Calculations on TiCu₃Ga₄ in P4/mmm with rVV10 (remark: doubtful: it includes the strain energy of another functional's geometry) yield an E_form of -0.09 eV atom⁻¹.
With DFT-LDA, we obtain for TaVSn2 in I4mm an E_form of 0.03 eV atom⁻¹.
With r²SCAN, we obtain for Al₄P₂BiSb in P4̄m2 an E_form of -0.35 eV atom⁻¹.
With r²SCAN, we obtain for pyrochlore calcium pyrotantalate an E_form of -3.31 eV atom⁻¹.
With GGA-PBEsol, we obtain for VCr₂ in I4/mmm an E_form of -0.09 eV atom⁻¹.
With GGA-PBEsol, we obtain for YIn₂AlN₄ in Cmmm an E_form of -0.64 eV atom⁻¹.
Calculations on GaAlNSb in Pmn2₁ with vdW-DF-C09 (remark: doubtful: it includes the strain energy of another functional's geometry) yield an E_form of -0.28 eV atom⁻¹.
With GGA-PBEsol, we obtain for CsRbLi₄Sb₂ in Pmm2 an E_form of -0.57 eV atom⁻¹.
Calculations on KLiSnS₂ in C2/m with N12 (remark: doubtful: it includes the strain energy of another functional's geometry) yield an E_form of -0.86 eV atom⁻¹.
With AM05, we obtain for TaTiNbAu in P4mm (remark: doubtful: it includes the strain energy of another functional's geometry) an E_form of -0.16 eV atom⁻¹.
Calculations on Ti₂V₂CN₃ in Pm with PET-MAD-S 1.6 (machine-learned potential) yield an E_form of -1.43 eV atom⁻¹.
With PBEsol+D3, we obtain for KRb₂TeF in P4/mmm an E_form of -1.89 eV atom⁻¹.
With r²SCAN, we obtain for Hg₄BeS₄Se in R3m an E_form of -0.34 eV atom⁻¹.
Calculations on ZrIr₂ in Cmmm with r2SCAN+rVV10 yield an E_form of -0.85 eV atom⁻¹.
With r²SCAN, we obtain for ordered GaSb₀.₂As₀.₈ in I4̄m2 an E_form of -0.39 eV atom⁻¹.
With r²SCAN, we obtain for InGa₃As₂P₂ in Amm2 an E_form of -0.43 eV atom⁻¹.
Calculations on In4BNP4 in R3m with GGA-PBEsol yield an E_form of 0.10 eV atom⁻¹.
Calculations on ordered Mg₀.₂₅Hg₀.₇₅S in P4̄3m with r2SCAN+rVV10 yield an E_form of -0.58 eV atom⁻¹.
With DFT-LDA, we obtain for NbAuAl in P-6m2 an E_form of -0.30 eV atom⁻¹.
With r²SCAN, we obtain for Ba₃GeS₂O₃ in R3m an E_form of -2.29 eV atom⁻¹.
With SCAN+rVV10, we obtain for ordered Sr₀.₅Ca₀.₅Se₂ in P2/c an E_form of -1.47 eV atom⁻¹.
With r²SCAN, we obtain for LiCu₂Rh₃S₆ in R3̄ an E_form of -0.59 eV atom⁻¹.
With TPSS, we obtain for HfRuRhGa in F4̄3m an E_form of -0.86 eV atom⁻¹.
Calculations on V3AlC2 in P63/mmc with GGA-PBEsol yield an E_form of -0.60 eV atom⁻¹.
With PET-OMat-S (machine-learned potential), we obtain for TlHfS₂Cl in P2₁/m an E_form of -1.41 eV atom⁻¹.
With rVV10, we obtain for WPtMo₂S₈ in P6̄m2 an E_form of -0.65 eV atom⁻¹.
With GGA-PBEsol, we obtain for HfTiInN in P3̄m1 an E_form of -1.16 eV atom⁻¹.
Calculations on Sc₃H₂FBr₃I₃ in Cm with SevenNet-l3i5+D3(BJ) (machine-learned potential) yield an E_form of -1.70 eV atom⁻¹.
Calculations on Ca₃Fe₂O₅ in Immm with GGA-PBEsol (remark: doubtful) yield an E_form of -2.27 eV atom⁻¹.
Calculations on Na₂SrSiO₄ in I4̄2m with optB88-vdW yield an E_form of -2.72 eV atom⁻¹.
Calculations on Ta₂PdSb₃ in P4̄m2 with OFR2 yield an E_form of -0.14 eV atom⁻¹.
Calculations on Ba₂MgB₂O₆ in C2/m with r2SCAN+D3(BJ)-ATM yield an E_form of -3.05 eV atom⁻¹.